Calculated properties

PBE+D3(BJ) run on SnPtSe4 (space group C2/m), -1.2% biaxial strain in the (100) plane finished: volume = 22.9 Å³ per atom